Relaxed structures from a DFT study of an adlayer of NiCp on Al-terminated NiAl(100)

They can include metastable forms and reference structures, such as a clean host or a free molecule. Learned potentials proposed many of the starting structures, and made any amorphous part.

A slab (Al72C25H25Ni59), relaxed in rev-vdW-DF2 with the first 72 atoms held:
181
Lattice="12.2214 0 0 0 12.2214 0 0 0 27.5" pbc="T T F"
Al 2.037 0 6
Al 6.111 0 6
Al 10.184 0 6
Al 0 2.037 6
Al 4.074 2.037 6
Al 8.148 2.037 6
Al 2.037 4.074 6
Al 6.111 4.074 6
Al 10.184 4.074 6
Al 0 6.111 6
Al 4.074 6.111 6
Al 8.148 6.111 6
Al 2.037 8.148 6
Al 6.111 8.148 6
Al 10.184 8.148 6
Al 0 10.184 6
Al 4.074 10.184 6
Al 8.148 10.184 6
Ni 0 0 7.44
Ni 4.074 0 7.44
Ni 8.148 0 7.44
Ni 2.037 2.037 7.44
Ni 6.111 2.037 7.44
Ni 10.184 2.037 7.44
Ni 0 4.074 7.44
Ni 4.074 4.074 7.44
Ni 8.148 4.074 7.44
Ni 2.037 6.111 7.44
Ni 6.111 6.111 7.44
Ni 10.184 6.111 7.44
Ni 0 8.148 7.44
Ni 4.074 8.148 7.44
Ni 8.148 8.148 7.44
Ni 2.037 10.184 7.44
Ni 6.111 10.184 7.44
Ni 10.184 10.184 7.44
Al 2.037 0 8.881
Al 6.111 0 8.881
Al 10.184 0 8.881
Al 0 2.037 8.881
Al 4.074 2.037 8.881
Al 8.148 2.037 8.881
Al 2.037 4.074 8.881
Al 6.111 4.074 8.881
Al 10.184 4.074 8.881
Al 0 6.111 8.881
Al 4.074 6.111 8.881
Al 8.148 6.111 8.881
Al 2.037 8.148 8.881
Al 6.111 8.148 8.881
Al 10.184 8.148 8.881
Al 0 10.184 8.881
Al 4.074 10.184 8.881
Al 8.148 10.184 8.881
Ni 0 0 10.321
Ni 4.074 0 10.321
Ni 8.148 0 10.321
Ni 2.037 2.037 10.321
Ni 6.111 2.037 10.321
Ni 10.184 2.037 10.321
Ni 0 4.074 10.321
Ni 4.074 4.074 10.321
Ni 8.148 4.074 10.321
Ni 2.037 6.111 10.321
Ni 6.111 6.111 10.321
Ni 10.184 6.111 10.321
Ni 0 8.148 10.321
Ni 4.074 8.148 10.321
Ni 8.148 8.148 10.321
Ni 2.037 10.184 10.321
Ni 6.111 10.184 10.321
Ni 10.184 10.184 10.321
Al 6.12 0 11.775
Al 10.178 0.011 11.757
Al 0.001 2.046 11.776
Al 4.084 2.041 11.757
Al 8.152 2.048 11.797
Al 2.036 4.072 11.771
Al 6.121 4.068 11.797
Al 10.173 4.078 11.795
Al 4.071 6.102 11.773
Al 8.142 6.099 11.794
Al 12.21 6.104 11.753
Al 6.116 8.137 11.753
Al 2.038 8.152 11.766
Al 10.177 8.152 11.773
Al 0.002 10.187 11.77
Al 4.07 10.184 11.767
Al 8.15 10.187 11.77
Al 2.04 12.22 11.771
Ni 4.088 0.01 13.207
Ni 12.211 0.011 13.198
Ni 2.051 2.091 13.216
Ni 0.007 4.074 13.239
Ni 4.062 4.072 13.235
Ni 2.019 6.059 13.203
Ni 4.088 8.14 13.201
Ni 12.217 8.133 13.194
Ni 8.146 8.159 13.231
Ni 6.16 10.171 13.197
Ni 10.128 10.204 13.221
Ni 8.149 12.214 13.241
Ni 6.099 1.983 13.301
Ni 10.233 2.028 13.302
Ni 8.145 4.073 13.296
Ni 6.054 6.125 13.294
Ni 10.197 6.162 13.295
Ni 2.042 10.185 13.4
Al 2.017 0.044 14.567
Al 10.192 0 14.58
Al 4.07 2.033 14.58
Al 8.147 2.023 14.641
Al 6.09 4.073 14.637
Al 10.199 4.08 14.631
Al 0.004 6.115 14.575
Al 8.141 6.132 14.626
Al 2.058 8.103 14.56
Al 6.111 8.155 14.574
Al 4.123 10.205 14.565
Al 12.182 10.164 14.561
Al 0.055 2.059 14.675
Al 4.012 6.084 14.672
Al 10.164 8.203 14.662
Al 6.139 12.16 14.684
Al 2.034 4.079 14.757
Al 8.138 10.181 14.755
Ni 8.141 4.094 16.034
Ni 2.119 1.938 16.09
Ni 1.947 6.225 16.093
Ni 6.004 10.086 16.103
Ni 10.29 10.259 16.078
H 5.081 7.452 16.935
H 10.977 0.728 17.026
H 4.775 1.135 17.012
H 11.502 7.053 16.955
C 3.757 1.386 17.313
C 0.293 6.807 17.275
C 5.362 8.449 17.272
H 1.307 8.817 17.29
H 3.389 9.53 17.276
C 10.767 11.917 17.309
H 0.594 10.983 17.361
H 2.745 11.597 17.35
C 2.684 0.448 17.508
C 1.365 7.747 17.47
C 4.459 9.553 17.463
C 11.745 10.882 17.512
H 8.55 11.921 17.641
C 3.291 2.67 17.735
H 3.866 3.591 17.686
H 0.166 4.619 17.701
C 0.746 5.535 17.739
H 7.535 8.227 17.737
C 9.497 11.393 17.708
C 8.364 2.904 17.793
C 7.098 3.565 17.823
H 10.456 3.717 17.783
C 9.386 3.905 17.757
C 7.335 4.974 17.806
C 8.748 5.186 17.765
H 6.572 5.748 17.836
H 9.252 6.151 17.767
C 6.643 8.848 17.761
H 8.528 1.832 17.858
H 6.129 3.078 17.89
C 1.587 1.157 18.077
C 2.444 7.05 18.085
C 11.076 9.755 18.069
C 5.188 10.602 18.094
C 1.96 2.515 18.217
C 2.067 5.696 18.247
C 9.7 10.066 18.185
C 6.522 10.168 18.279
H 0.641 0.733 18.396
H 3.38 7.483 18.418
H 11.539 8.831 18.393
H 4.788 11.554 18.426
H 8.956 9.401 18.604
H 1.334 3.278 18.66
H 2.681 4.941 18.72
H 7.291 10.746 18.776

A slab (Al72C25H25Ni59), relaxed in rev-vdW-DF2 with the first 72 atoms held:
181
Lattice="12.2214 0 0 0 12.2214 0 0 0 27.5" pbc="T T F"
Al 2.037 0 6
Al 6.111 0 6
Al 10.184 0 6
Al 0 2.037 6
Al 4.074 2.037 6
Al 8.148 2.037 6
Al 2.037 4.074 6
Al 6.111 4.074 6
Al 10.184 4.074 6
Al 0 6.111 6
Al 4.074 6.111 6
Al 8.148 6.111 6
Al 2.037 8.148 6
Al 6.111 8.148 6
Al 10.184 8.148 6
Al 0 10.184 6
Al 4.074 10.184 6
Al 8.148 10.184 6
Ni 0 0 7.44
Ni 4.074 0 7.44
Ni 8.148 0 7.44
Ni 2.037 2.037 7.44
Ni 6.111 2.037 7.44
Ni 10.184 2.037 7.44
Ni 0 4.074 7.44
Ni 4.074 4.074 7.44
Ni 8.148 4.074 7.44
Ni 2.037 6.111 7.44
Ni 6.111 6.111 7.44
Ni 10.184 6.111 7.44
Ni 0 8.148 7.44
Ni 4.074 8.148 7.44
Ni 8.148 8.148 7.44
Ni 2.037 10.184 7.44
Ni 6.111 10.184 7.44
Ni 10.184 10.184 7.44
Al 2.037 0 8.881
Al 6.111 0 8.881
Al 10.184 0 8.881
Al 0 2.037 8.881
Al 4.074 2.037 8.881
Al 8.148 2.037 8.881
Al 2.037 4.074 8.881
Al 6.111 4.074 8.881
Al 10.184 4.074 8.881
Al 0 6.111 8.881
Al 4.074 6.111 8.881
Al 8.148 6.111 8.881
Al 2.037 8.148 8.881
Al 6.111 8.148 8.881
Al 10.184 8.148 8.881
Al 0 10.184 8.881
Al 4.074 10.184 8.881
Al 8.148 10.184 8.881
Ni 0 0 10.321
Ni 4.074 0 10.321
Ni 8.148 0 10.321
Ni 2.037 2.037 10.321
Ni 6.111 2.037 10.321
Ni 10.184 2.037 10.321
Ni 0 4.074 10.321
Ni 4.074 4.074 10.321
Ni 8.148 4.074 10.321
Ni 2.037 6.111 10.321
Ni 6.111 6.111 10.321
Ni 10.184 6.111 10.321
Ni 0 8.148 10.321
Ni 4.074 8.148 10.321
Ni 8.148 8.148 10.321
Ni 2.037 10.184 10.321
Ni 6.111 10.184 10.321
Ni 10.184 10.184 10.321
Al 10.18 0.01 11.758
Al 0 2.046 11.776
Al 4.085 2.041 11.755
Al 8.153 2.047 11.798
Al 2.035 4.074 11.77
Al 6.122 4.067 11.795
Al 10.173 4.078 11.796
Al 4.07 6.103 11.773
Al 8.143 6.099 11.794
Al 12.21 6.104 11.755
Al 6.117 8.136 11.752
Al 2.036 8.15 11.768
Al 10.176 8.151 11.775
Al 0.001 10.188 11.771
Al 4.07 10.185 11.766
Al 8.15 10.185 11.77
Al 2.038 12.218 11.768
Al 6.119 12.22 11.774
Ni 4.085 0.012 13.205
Ni 12.212 0.015 13.204
Ni 2.05 2.087 13.203
Ni 0.007 4.075 13.241
Ni 4.063 4.072 13.231
Ni 2.018 6.055 13.215
Ni 4.089 8.143 13.195
Ni 12.214 8.136 13.195
Ni 8.147 8.156 13.235
Ni 6.161 10.168 13.196
Ni 10.128 10.201 13.223
Ni 8.149 12.212 13.239
Ni 6.098 1.98 13.296
Ni 10.236 2.027 13.302
Ni 8.147 4.071 13.296
Ni 6.058 6.124 13.293
Ni 10.194 6.159 13.298
Ni 2.04 10.189 13.399
Al 2.017 0.048 14.567
Al 10.19 -0.001 14.581
Al 4.067 2.036 14.576
Al 8.147 2.019 14.641
Al 6.089 4.069 14.631
Al 10.199 4.075 14.637
Al 0.002 6.118 14.577
Al 8.141 6.128 14.627
Al 2.059 8.107 14.56
Al 6.109 8.154 14.575
Al 4.122 10.205 14.562
Al 12.181 10.165 14.565
Al 0.059 2.063 14.684
Al 4.017 6.087 14.663
Al 10.165 8.201 14.667
Al 6.139 12.158 14.678
Al 2.039 4.069 14.754
Al 8.137 10.181 14.757
Ni 8.131 4.081 16.034
Ni 2.13 1.936 16.099
Ni 1.96 6.22 16.08
Ni 5.997 10.087 16.101
Ni 10.285 10.26 16.082
H 5.097 7.444 16.937
H 11.032 0.706 17.034
H 4.771 1.046 16.958
H 11.487 6.925 16.998
C 3.767 1.319 17.284
C 0.294 6.714 17.291
C 5.367 8.445 17.272
H 1.234 8.761 17.332
H 3.383 9.507 17.276
H 2.704 11.557 17.295
C 10.797 11.902 17.321
H 0.603 10.924 17.374
C 2.672 0.406 17.474
C 1.331 7.692 17.495
C 4.453 9.539 17.463
C 11.752 10.844 17.52
H 0.28 4.504 17.648
H 3.957 3.502 17.725
C 0.81 5.449 17.711
H 7.541 8.246 17.731
C 9.516 11.407 17.718
H 8.582 11.96 17.659
C 3.349 2.601 17.755
C 8.556 2.981 17.816
C 7.187 3.391 17.822
C 9.369 4.155 17.772
H 10.453 4.181 17.823
C 7.152 4.819 17.783
C 8.501 5.293 17.752
H 6.256 5.437 17.793
H 8.821 6.334 17.761
C 6.644 8.858 17.756
H 8.919 1.959 17.888
H 6.326 2.729 17.873
C 1.608 1.13 18.087
C 2.448 7.026 18.074
C 11.056 9.729 18.069
C 5.173 10.597 18.092
C 2.132 5.652 18.202
C 9.688 10.073 18.188
C 2.026 2.471 18.262
C 6.512 10.179 18.271
H 0.658 0.723 18.415
H 3.37 7.49 18.404
H 11.494 8.79 18.386
H 4.762 11.543 18.425
H 2.788 4.911 18.64
H 8.93 9.425 18.608
H 1.436 3.237 18.748
H 7.277 10.768 18.762

A slab (Al72C25H25Ni59), relaxed in rev-vdW-DF2 with the first 72 atoms held:
181
Lattice="12.2214 0 0 0 12.2214 0 0 0 27.5" pbc="T T F"
Al 2.037 0 6
Al 6.111 0 6
Al 10.184 0 6
Al 0 2.037 6
Al 4.074 2.037 6
Al 8.148 2.037 6
Al 2.037 4.074 6
Al 6.111 4.074 6
Al 10.184 4.074 6
Al 0 6.111 6
Al 4.074 6.111 6
Al 8.148 6.111 6
Al 2.037 8.148 6
Al 6.111 8.148 6
Al 10.184 8.148 6
Al 0 10.184 6
Al 4.074 10.184 6
Al 8.148 10.184 6
Ni 0 0 7.44
Ni 4.074 0 7.44
Ni 8.148 0 7.44
Ni 2.037 2.037 7.44
Ni 6.111 2.037 7.44
Ni 10.184 2.037 7.44
Ni 0 4.074 7.44
Ni 4.074 4.074 7.44
Ni 8.148 4.074 7.44
Ni 2.037 6.111 7.44
Ni 6.111 6.111 7.44
Ni 10.184 6.111 7.44
Ni 0 8.148 7.44
Ni 4.074 8.148 7.44
Ni 8.148 8.148 7.44
Ni 2.037 10.184 7.44
Ni 6.111 10.184 7.44
Ni 10.184 10.184 7.44
Al 2.037 0 8.881
Al 6.111 0 8.881
Al 10.184 0 8.881
Al 0 2.037 8.881
Al 4.074 2.037 8.881
Al 8.148 2.037 8.881
Al 2.037 4.074 8.881
Al 6.111 4.074 8.881
Al 10.184 4.074 8.881
Al 0 6.111 8.881
Al 4.074 6.111 8.881
Al 8.148 6.111 8.881
Al 2.037 8.148 8.881
Al 6.111 8.148 8.881
Al 10.184 8.148 8.881
Al 0 10.184 8.881
Al 4.074 10.184 8.881
Al 8.148 10.184 8.881
Ni 0 0 10.321
Ni 4.074 0 10.321
Ni 8.148 0 10.321
Ni 2.037 2.037 10.321
Ni 6.111 2.037 10.321
Ni 10.184 2.037 10.321
Ni 0 4.074 10.321
Ni 4.074 4.074 10.321
Ni 8.148 4.074 10.321
Ni 2.037 6.111 10.321
Ni 6.111 6.111 10.321
Ni 10.184 6.111 10.321
Ni 0 8.148 10.321
Ni 4.074 8.148 10.321
Ni 8.148 8.148 10.321
Ni 2.037 10.184 10.321
Ni 6.111 10.184 10.321
Ni 10.184 10.184 10.321
Al 2.037 0.003 11.767
Al 10.177 0.004 11.774
Al 0.002 2.04 11.77
Al 4.07 2.037 11.766
Al 8.15 2.039 11.77
Al 2.039 4.071 11.77
Al 6.12 4.074 11.775
Al 10.179 4.085 11.758
Al 0 6.12 11.776
Al 4.084 6.115 11.756
Al 8.152 6.121 11.798
Al 2.035 8.147 11.77
Al 6.121 8.141 11.796
Al 10.173 8.152 11.796
Al 4.07 10.176 11.773
Al 8.142 10.173 11.794
Al 12.21 10.178 11.754
Al 6.117 12.21 11.752
Ni 8.147 0.01 13.232
Ni 6.16 2.023 13.195
Ni 10.128 2.055 13.222
Ni 4.087 4.085 13.207
Ni 8.149 4.066 13.241
Ni 12.212 4.087 13.201
Ni 2.05 6.163 13.21
Ni 0.007 8.148 13.241
Ni 4.062 8.145 13.234
Ni 2.018 10.131 13.208
Ni 4.089 12.215 13.198
Ni 12.216 12.208 13.194
Ni 6.098 6.056 13.3
Ni 10.233 6.101 13.303
Ni 8.146 8.146 13.296
Ni 6.055 10.198 13.292
Ni 10.196 10.234 13.296
Ni 2.041 2.039 13.4
Al 6.11 0.007 14.573
Al 12.181 2.017 14.564
Al 4.123 2.057 14.563
Al 2.017 4.12 14.567
Al 10.191 4.073 14.582
Al 4.068 6.108 14.579
Al 8.146 6.095 14.642
Al 6.089 8.145 14.635
Al 10.199 8.152 14.634
Al 0.004 10.191 14.576
Al 8.14 10.205 14.625
Al 2.059 12.178 14.56
Al 10.165 0.054 14.663
Al 6.139 4.011 14.683
Al 0.057 6.134 14.68
Al 4.014 10.158 14.668
Al 8.137 2.033 14.756
Al 2.036 8.148 14.756
Ni 8.136 8.166 16.034
Ni 6.001 1.936 16.102
Ni 10.287 2.11 16.08
Ni 2.123 6.01 16.095
Ni 1.954 10.297 16.088
H 5.079 11.519 16.927
H 10.991 4.791 17.038
H 4.771 5.162 16.988
H 11.494 11.064 16.977
C 5.358 0.295 17.266
H 1.27 0.643 17.311
H 3.382 1.372 17.269
H 2.722 3.428 17.325
C 10.772 3.76 17.32
C 3.76 5.425 17.301
C 0.293 10.835 17.284
H 0.593 2.812 17.374
C 4.452 1.397 17.458
C 11.742 2.718 17.521
C 2.675 4.5 17.493
C 1.347 11.795 17.484
H 8.555 3.78 17.648
H 7.529 0.074 17.735
C 9.497 3.244 17.713
C 3.318 6.708 17.747
H 3.908 7.62 17.707
H 0.223 8.636 17.675
C 0.778 9.567 17.726
C 6.637 0.695 17.758
C 8.44 7.008 17.804
C 7.131 7.581 17.828
H 10.469 7.965 17.794
C 9.389 8.077 17.759
C 7.27 9.003 17.799
C 8.665 9.311 17.756
H 6.455 9.724 17.821
H 9.104 10.308 17.756
H 8.677 5.951 17.875
H 6.197 7.029 17.892
C 11.063 1.592 18.069
C 5.179 2.446 18.093
C 1.594 5.217 18.083
C 2.445 11.113 18.081
C 9.69 1.913 18.184
C 1.99 6.566 18.241
C 2.099 9.749 18.226
C 6.513 2.014 18.278
H 11.517 0.662 18.39
H 4.776 3.395 18.427
H 0.646 4.802 18.406
H 3.374 11.562 18.413
H 8.94 1.252 18.599
H 1.382 7.332 18.706
H 2.735 9.001 18.682
H 7.281 2.593 18.777

A slab (Al72C25H25Ni59), relaxed in rev-vdW-DF2 with the first 72 atoms held:
181
Lattice="12.2214 0 0 0 12.2214 0 0 0 27.5" pbc="T T F"
Al 2.037 0 6
Al 6.111 0 6
Al 10.184 0 6
Al 0 2.037 6
Al 4.074 2.037 6
Al 8.148 2.037 6
Al 2.037 4.074 6
Al 6.111 4.074 6
Al 10.184 4.074 6
Al 0 6.111 6
Al 4.074 6.111 6
Al 8.148 6.111 6
Al 2.037 8.148 6
Al 6.111 8.148 6
Al 10.184 8.148 6
Al 0 10.184 6
Al 4.074 10.184 6
Al 8.148 10.184 6
Ni 0 0 7.44
Ni 4.074 0 7.44
Ni 8.148 0 7.44
Ni 2.037 2.037 7.44
Ni 6.111 2.037 7.44
Ni 10.184 2.037 7.44
Ni 0 4.074 7.44
Ni 4.074 4.074 7.44
Ni 8.148 4.074 7.44
Ni 2.037 6.111 7.44
Ni 6.111 6.111 7.44
Ni 10.184 6.111 7.44
Ni 0 8.148 7.44
Ni 4.074 8.148 7.44
Ni 8.148 8.148 7.44
Ni 2.037 10.184 7.44
Ni 6.111 10.184 7.44
Ni 10.184 10.184 7.44
Al 2.037 0 8.881
Al 6.111 0 8.881
Al 10.184 0 8.881
Al 0 2.037 8.881
Al 4.074 2.037 8.881
Al 8.148 2.037 8.881
Al 2.037 4.074 8.881
Al 6.111 4.074 8.881
Al 10.184 4.074 8.881
Al 0 6.111 8.881
Al 4.074 6.111 8.881
Al 8.148 6.111 8.881
Al 2.037 8.148 8.881
Al 6.111 8.148 8.881
Al 10.184 8.148 8.881
Al 0 10.184 8.881
Al 4.074 10.184 8.881
Al 8.148 10.184 8.881
Ni 0 0 10.321
Ni 4.074 0 10.321
Ni 8.148 0 10.321
Ni 2.037 2.037 10.321
Ni 6.111 2.037 10.321
Ni 10.184 2.037 10.321
Ni 0 4.074 10.321
Ni 4.074 4.074 10.321
Ni 8.148 4.074 10.321
Ni 2.037 6.111 10.321
Ni 6.111 6.111 10.321
Ni 10.184 6.111 10.321
Ni 0 8.148 10.321
Ni 4.074 8.148 10.321
Ni 8.148 8.148 10.321
Ni 2.037 10.184 10.321
Ni 6.111 10.184 10.321
Ni 10.184 10.184 10.321
Al 4.072 2.04 11.77
Al 8.153 2.026 11.759
Al 12.212 2.038 11.775
Al 2.041 4.074 11.766
Al 6.109 4.071 11.771
Al 10.181 4.073 11.77
Al 4.074 6.108 11.768
Al 8.155 6.107 11.774
Al 12.215 6.123 11.752
Al 2.041 8.156 11.773
Al 6.122 8.155 11.755
Al 10.19 8.16 11.794
Al 4.075 10.185 11.771
Al 8.159 10.181 11.796
Al 12.211 10.191 11.797
Al 2.026 12.218 11.756
Al 6.11 12.212 11.776
Al 10.18 12.212 11.798
Ni 2.024 2.027 13.207
Ni 6.12 2.024 13.202
Ni 10.183 2.046 13.24
Ni 8.204 4.057 13.224
Ni 12.172 4.089 13.194
Ni 2.022 6.117 13.197
Ni 6.116 6.124 13.195
Ni 10.185 6.102 13.233
Ni 4.092 8.203 13.21
Ni 2.048 10.187 13.233
Ni 6.103 10.184 13.242
Ni 4.06 12.171 13.208
Ni 8.098 0.01 13.303
Ni 0.012 0.056 13.3
Ni 0.055 8.135 13.292
Ni 8.136 8.099 13.296
Ni 10.186 10.188 13.296
Ni 4.07 4.072 13.4
Al 2.042 0.002 14.579
Al 10.186 0.017 14.642
Al 4.094 1.992 14.567
Al 8.141 2.038 14.582
Al 1.987 4.055 14.563
Al 6.15 4.095 14.565
Al 0 6.105 14.573
Al 4.051 6.154 14.561
Al 6.107 8.141 14.578
Al 10.191 8.129 14.626
Al 0.021 10.188 14.635
Al 8.133 10.181 14.634
Al 12.192 2.102 14.682
Al 8.167 6.058 14.665
Al 2.096 8.174 14.666
Al 6.053 12.198 14.681
Al 10.195 4.079 14.756
Al 4.073 10.187 14.757
Ni 10.196 10.17 16.034
Ni 3.984 0.104 16.097
Ni 8.046 4.001 16.081
Ni 0.111 4.176 16.103
Ni 4.154 8.038 16.087
H 1.023 6.82 16.925
H 1.341 0.976 16.975
H 7.33 1.326 17.041
H 6.839 7.3 16.991
C 2.349 0.707 17.294
C 7.554 2.355 17.323
H 3.401 2.697 17.311
H 2.728 4.752 17.267
H 4.854 5.483 17.327
C 0.748 5.822 17.264
C 5.814 7.521 17.293
H 5.516 3.312 17.377
C 3.44 1.625 17.484
C 6.589 3.402 17.522
C 1.658 4.724 17.457
C 4.768 6.553 17.494
H 9.772 2.326 17.652
C 8.831 2.866 17.716
H 10.799 6.035 17.734
C 5.315 8.788 17.722
H 5.86 9.725 17.666
H 2.178 10.739 17.716
C 11.693 5.418 17.757
H 9.287 8.007 17.765
H 11.919 8.667 17.827
C 9.698 9.015 17.759
C 11.084 9.364 17.802
C 8.938 10.228 17.758
H 7.856 10.309 17.794
C 11.181 10.79 17.827
C 9.856 11.324 17.801
C 2.778 11.645 17.751
H 9.587 0.153 17.866
H 12.098 11.37 17.888
C 4.512 0.903 18.085
C 0.936 3.673 18.094
C 7.273 4.526 18.068
C 3.661 7.228 18.082
C 8.645 4.199 18.184
C 3.993 8.597 18.218
C 11.821 4.099 18.279
C 4.104 11.78 18.25
H 5.462 1.313 18.41
H 1.344 2.726 18.43
H 6.824 5.46 18.387
H 2.735 6.773 18.412
H 9.397 4.856 18.599
H 3.348 9.343 18.663
H 4.702 11.013 18.725
H 11.056 3.517 18.777

A slab (Al72C30H30Ni60), relaxed in rev-vdW-DF2 with the first 72 atoms held:
192
Lattice="12.2214 0 0 0 12.2214 0 0 0 27.5" pbc="T T F"
Al 2.037 0 6
Al 6.111 0 6
Al 10.184 0 6
Al 0 2.037 6
Al 4.074 2.037 6
Al 8.148 2.037 6
Al 2.037 4.074 6
Al 6.111 4.074 6
Al 10.184 4.074 6
Al 0 6.111 6
Al 4.074 6.111 6
Al 8.148 6.111 6
Al 2.037 8.148 6
Al 6.111 8.148 6
Al 10.184 8.148 6
Al 0 10.184 6
Al 4.074 10.184 6
Al 8.148 10.184 6
Ni 0 0 7.44
Ni 4.074 0 7.44
Ni 8.148 0 7.44
Ni 2.037 2.037 7.44
Ni 6.111 2.037 7.44
Ni 10.184 2.037 7.44
Ni 0 4.074 7.44
Ni 4.074 4.074 7.44
Ni 8.148 4.074 7.44
Ni 2.037 6.111 7.44
Ni 6.111 6.111 7.44
Ni 10.184 6.111 7.44
Ni 0 8.148 7.44
Ni 4.074 8.148 7.44
Ni 8.148 8.148 7.44
Ni 2.037 10.184 7.44
Ni 6.111 10.184 7.44
Ni 10.184 10.184 7.44
Al 2.037 0 8.881
Al 6.111 0 8.881
Al 10.184 0 8.881
Al 0 2.037 8.881
Al 4.074 2.037 8.881
Al 8.148 2.037 8.881
Al 2.037 4.074 8.881
Al 6.111 4.074 8.881
Al 10.184 4.074 8.881
Al 0 6.111 8.881
Al 4.074 6.111 8.881
Al 8.148 6.111 8.881
Al 2.037 8.148 8.881
Al 6.111 8.148 8.881
Al 10.184 8.148 8.881
Al 0 10.184 8.881
Al 4.074 10.184 8.881
Al 8.148 10.184 8.881
Ni 0 0 10.321
Ni 4.074 0 10.321
Ni 8.148 0 10.321
Ni 2.037 2.037 10.321
Ni 6.111 2.037 10.321
Ni 10.184 2.037 10.321
Ni 0 4.074 10.321
Ni 4.074 4.074 10.321
Ni 8.148 4.074 10.321
Ni 2.037 6.111 10.321
Ni 6.111 6.111 10.321
Ni 10.184 6.111 10.321
Ni 0 8.148 10.321
Ni 4.074 8.148 10.321
Ni 8.148 8.148 10.321
Ni 2.037 10.184 10.321
Ni 6.111 10.184 10.321
Ni 10.184 10.184 10.321
Al 6.109 8.138 11.741
Al 12.219 10.194 11.741
Al 2.043 0.026 11.761
Al 6.106 0.003 11.772
Al 10.166 0.013 11.771
Al 8.15 2.026 11.802
Al 4.069 2.056 11.789
Al 12.216 2.058 11.776
Al 2.039 4.084 11.801
Al 6.105 4.053 11.776
Al 10.18 4.055 11.789
Al 4.056 6.098 11.77
Al 8.154 6.085 11.761
Al 12.217 6.108 11.772
Al 2.049 8.136 11.755
Al 10.199 8.132 11.765
Al 4.088 10.2 11.765
Al 8.159 10.196 11.755
Ni 8.171 8.128 13.126
Ni 2.059 10.205 13.125
Ni 12.217 0.036 13.2
Ni 4.065 0.069 13.23
Ni 6.104 2.011 13.243
Ni 12.215 4.099 13.243
Ni 10.177 6.042 13.231
Ni 6.106 6.074 13.2
Ni 12.219 8.162 13.212
Ni 6.108 10.17 13.213
Ni 2.032 2.032 13.273
Ni 10.183 2.061 13.288
Ni 4.072 4.051 13.287
Ni 8.143 4.078 13.273
Ni 1.975 6.146 13.32
Ni 4.13 8.161 13.291
Ni 10.239 10.172 13.291
Ni 8.085 12.186 13.321
Al 4.067 6.13 14.543
Al 10.177 12.203 14.544
Al 0.013 2.077 14.639
Al 6.123 4.034 14.638
Al 8.14 6.123 14.622
Al 12.165 6.126 14.65
Al 6.182 8.109 14.559
Al 10.174 8.126 14.605
Al 2.04 8.213 14.56
Al 8.15 10.119 14.561
Al 0.071 10.223 14.559
Al 4.062 10.207 14.607
Al 2.029 12.209 14.623
Al 8.134 2.042 14.679
Al 2.024 4.069 14.679
Al 6.053 12.205 14.65
Al 4.067 2.064 14.764
Al 10.179 4.048 14.764
Ni 8.109 8.211 15.957
Ni 1.995 10.119 15.956
Ni 10.233 1.837 16.066
Ni 4.123 4.275 16.065
Ni 10.149 6.202 16.095
Ni 4.037 12.131 16.097
H 1.397 7.558 16.673
H 5.483 9.083 16.694
H 11.603 9.241 16.692
H 7.499 10.768 16.676
H 3.858 7.184 16.814
H 9.96 11.152 16.821
H 0.146 0.114 17.094
H 6.262 5.995 17.091
C 4.025 6.145 17.103
C 10.13 12.191 17.11
C 1.452 8.517 17.218
C 7.554 9.809 17.222
C 5.307 5.546 17.349
C 6.377 8.952 17.314
C 0.278 9.379 17.306
C 11.413 0.566 17.352
H 2.446 1.76 17.535
H 8.547 4.365 17.538
C 9.137 0.864 17.646
H 5.158 1.98 17.626
H 11.257 4.138 17.639
C 3.029 5.255 17.642
H 8.065 0.683 17.675
C 3.158 0.952 17.686
C 4.585 1.07 17.733
C 10.686 5.051 17.739
C 9.26 5.173 17.686
H 1.958 5.439 17.669
C 8.932 6.551 17.901
C 2.827 11.797 17.908
C 11.211 1.793 18.035
C 5.1 4.323 18.037
C 11.232 6.35 17.962
C 5.128 11.991 17.961
H 0.058 6.599 18.107
H 7.939 6.951 18.081
C 10.155 7.267 18.064
C 4.048 11.078 18.07
H 1.833 11.398 18.086
H 6.174 11.74 18.105
C 9.809 1.973 18.225
C 3.697 4.147 18.226
H 10.241 8.324 18.28
H 4.131 10.022 18.29
H 12.005 2.445 18.391
H 5.892 3.671 18.398
C 2.071 8.547 18.519
C 8.172 9.782 18.524
C 6.321 8.439 18.631
C 0.223 9.893 18.625
H 9.339 2.792 18.758
H 3.225 3.331 18.762
H 2.963 7.997 18.811
H 9.066 10.331 18.814
H 5.562 7.763 19.023
H 11.686 10.57 19.016
C 7.421 8.949 19.357
C 1.321 9.384 19.351
H 7.665 8.702 20.39
H 1.566 9.632 20.383
